Calculated properties

Compound  Case  Theory  Remark  Result
the gas-phase oxidative addition Ru(cymene) + CH3OH → RuH(cymene)(CH3O)  cymene: p-cymene  ωB97M-V//ωB97X-D3(BJ) (ωB97X-V for some structures)  this method missed its lab check on activation energies  activation enthalpy at 298 K relative to the separated reactants on the triplet surface 30.6 kJ mol⁻¹
gas-phase ligand exchange Cu(P(CH3)3)(acac) + SiH3N(CH3)2 → Cu(N(CH3)2)(P(CH3)3) + SiH3OC(CH3)(CHC(CH3)(O))  acac: acetylacetonate  PBE0-D3(BJ)//ωB97X-D3(BJ)  not checked against measurements; the saddle lies below the separated products  enthalpy of activation at 298 K (singlet pathway, from separated reactants) 25.5 kJ mol⁻¹
the gas-phase insertion SiH2Cl2 + GeH2 → GeH2ClSiH2Cl  -  PW6B95-D3(BJ)//ωB97X-D3(BJ)  the same calculation in ωB97M-V missed its lab check on activation energies  enthalpy of activation at 298 K (singlet pathway, from separated reactants) -3.8 kJ mol⁻¹
SiHI2NH2 + NH3 → SiI2(NH2)2 + H2 (gas-phase protonolysis)  -  PBE0-D3(BJ)//ωB97X-D3(BJ)  the same calculation in ωB97M-V missed its lab check on activation energies  enthalpy of activation at 298 K (singlet pathway, from separated reactants) 109.6 kJ mol⁻¹
gas-phase insertion Ti(N(CH3)2)2Cl2 + SiF2 → Ti(N(CH3)2)2(SiClF2)Cl  -  PW6B95-D3(BJ)//ωB97X-D3(BJ)  the same calculation in ωB97M-V missed its lab check on activation energies; a lower saddle may exist  enthalpy of activation at 298 K (singlet pathway, from separated reactants) -30.0 kJ mol⁻¹
Al(C2H5)F2 + HF → AlF3 + C2H6 (gas-phase protonolysis)  -  PBE0-D3(BJ)//ωB97X-D3(BJ)  the same calculation in ωB97M-V missed its lab check on activation energies  enthalpy of activation at 298 K (singlet pathway, from separated reactants) -28.6 kJ mol⁻¹
BCl2OCH3 + CH3OH → BCl(OCH3)2 + HCl (gas-phase protonolysis)  -  PBE0-D3(BJ)//ωB97X-D3(BJ)  the same calculation in ωB97M-V missed its lab check on activation energies  enthalpy of activation at 298 K (singlet pathway, from separated reactants) 16.2 kJ mol⁻¹
the gas-phase protolysis Sn(CH3)Cl3 + HCl → SnCl4 + CH4  -  ωB97M-V//ωB97X-D3(BJ)  this method missed its lab check on activation energies  enthalpy of activation at 298 K (singlet pathway, from separated reactants) 146.8 kJ mol⁻¹
gas-phase protolysis MoO2(acac)2 + HI → MoO2(acac)I + Hacac  Hacac: acetylacetone (enol), acac: acetylacetonate  PW6B95-D3(BJ)//ωB97X-D3(BJ)  the same calculation in ωB97M-V missed its lab check on activation energies  enthalpy of activation at 298 K (singlet pathway, from separated reactants) 46.3 kJ mol⁻¹
gas-phase ligand exchange between SnH3(CH3) and BH3 to form SnH4 and BH2CH3  -  r²SCAN-D4//ωB97X-D3(BJ)  not checked against measurements  enthalpy of activation at 298 K (singlet pathway, from separated reactants) 24.3 kJ mol⁻¹
protolysis of Rh(EtCp)(CO)2 with HBr in the gas phase, yielding RhBr(CO)2 + EtCpH  EtCpH: 1-ethylcyclopentadiene  PW6B95-D3(BJ)//ωB97X-D3(BJ)  the same calculation in ωB97M-V missed its lab check on activation energies; the saddle lies below the separated products  enthalpy of activation at 298 K (singlet pathway, from separated reactants) 73.4 kJ mol⁻¹
Rh(Me-amd)(CO)2 + HI → RhH(Me-amd)I(CO)2 (oxidative addition, gas phase)  Me-amd: N,N'-dimethylacetamidinate  PW6B95-D3(BJ)//ωB97X-D3(BJ)  the same calculation in ωB97M-V missed its lab check on activation energies  enthalpy of activation at 298 K (singlet pathway, from separated reactants) 10.2 kJ mol⁻¹
the gas-phase silylation Sc(acac)3 + SiH4 → Sc(SiH3)(acac)2 + Hacac  Hacac: acetylacetone (enol), acac: acetylacetonate  r²SCAN-D4//ωB97X-D3(BJ)  not checked against measurements; the saddle lies below the separated products  enthalpy of activation at 298 K (singlet pathway, from separated reactants) 201.1 kJ mol⁻¹
SiCl(CH3)3 + CH3SH → SiCl(CH3)2(SCH3) + CH4 (gas-phase protonolysis)  -  r²SCAN-D4//ωB97X-D3(BJ)  the same calculation in ωB97M-V missed its lab check on activation energies  enthalpy of activation at 298 K (singlet pathway, from separated reactants) 191.4 kJ mol⁻¹
SiI(CH3)3 + HI → SiI2(CH3)2 + CH4 (gas-phase protonolysis)  -  ωB97M-V//ωB97X-D3(BJ)  this method missed its lab check on activation energies  enthalpy of activation at 298 K (singlet pathway, from separated reactants) 151.8 kJ mol⁻¹
gas-phase reaction MoCl5 + SiH3OH → Mo(OSiH3)Cl4 + HCl  second reactant: a molecular model of a lone silanol, in its smallest model; surface modeled: silica  PBE0-D3(BJ)//ωB97X-D3(BJ)  not checked against measurements  298 K activation enthalpy for the doublet channel measured from the separated-reactant asymptote 1.9 kJ mol⁻¹